DFT results

Crystal, Space group, Case, Theory, Remark, Result
Fe5Co3 intermetallic, "Im-3m, #229", -, MACE-MPA-0 (machine-learned potential), -, formation energy -0.05 eV/atom
HfSSe, "P3m1, #156", under biaxial strain of +1% in the (0001) plane, LDA, -, "energy relative to the unstrained cell 2.277 meV/atom; mean in-plane stress, positive in tension 1.649 GPa"
RuNiAl3 intermetallic, "I4mm, #107", "(110)-plane biaxial strain: +2%, cell clamped out of plane", PBE, -, "density of states within about 0.2 eV of the Fermi level 0.319 states/eV per atom; energy relative to the unstrained cell 11.52 meV/atom; mean in-plane stress, positive in tension 6.659 GPa"
barium zirconium lead oxide Ba2ZrPbO6, "P4/mmm, #123", -, SevenNet-l3i5 (machine-learned potential), -, bulk modulus 126 GPa
calcium ruthenium niobium oxide Ca2RuNbO6, "I4/m, #87", -, LDA, doubtful: it includes the strain energy of another functional's geometry, formation energy -2.74 eV/atom
SnGeSi2O8, C2, -, r2SCAN, -, calculated band gap 3.92 eV
Th2Sn intermetallic, "I4/mcm, #140", -, PET-MAD-S 1.6 (machine-learned potential), -, volume 30.5 Å³/atom
ordered CdSe0.5Te0.5, "P3m1, #156", -, PBEsol, without LO-TO splitting, highest zone-center phonon 176 cm-1